DFT results

PBEsol predicts that La4Ni3O10 (I4/mmm) (+1% uniaxial strain along [001]) has a mean transverse strain ε_trans of -0.311 %.
PBEsol gives Ti4AlN3 (P63/mmc) (+1.5% axial strain in the [0001] direction) a mean transverse strain ε_trans of -0.284 %.
PBEsol gives Y2Sc3N5 (R-3m) (-1% axial strain in the [0001] direction) a mean transverse strain ε_trans of 0.207 %.
PBEsol predicts that LiMg2 (P-3m1) (+0.75% uniaxial strain along [11-20]) has a mean transverse strain ε_trans of -0.213 %.
PBEsol predicts that ordered Sc0.5Al0.25Ga0.25N (P3m1) (-2.4% axial strain in the [1-100] direction) has a mean transverse strain ε_trans of 0.878 %.
PBEsol gives ordered Mg0.5Zn0.5Se (P3m1) (+1.5% axial strain in the [0001] direction) a mean transverse strain ε_trans of -0.426 %.
PBEsol gives ZnSiO3 (R32) (+1.5% axial strain in the [11-20] direction) a mean transverse strain ε_trans of -0.506 %.
PBEsol gives Ba2F2ClI (P4mm) (-1% uniaxial strain along [110]) a mean transverse strain ε_trans of 0.351 %.
PBE+D3(BJ) predicts that ordered InSe0.75S0.25 (P3m1) (-0.5% axial strain in the [1-100] direction) has a mean transverse strain ε_trans of 0.134 %.
PBE gives Au2InSnSb2 (R3m) (-1.5% axial strain in the [0001] direction) a mean transverse strain ε_trans of 0.688 %.
PBE predicts that ordered Hf0.25Zr0.75O2 (P-4m2) (-1.6% axial strain in the [001] direction) has a mean transverse strain ε_trans of 0.160 %.
PBE predicts that Ba2SrTi3O9 (P4/mmm) (-0.5% axial strain in the [001] direction) has a mean transverse strain ε_trans of 0.130 %.